When W₇Mo₂ (P-3m1) is calculated with DFT (PBEsol), the electrical resistivity at 300 K is 6.0 micro-ohm cm. When 1T-TaS₂ (P-3m1) (-1.2% biaxial strain in the (0001) plane) is calculated with DFT-LDA, the frequency of the lowest Γ-point optical mode (negative values denote imaginary frequencies) is 236.2 cm⁻¹.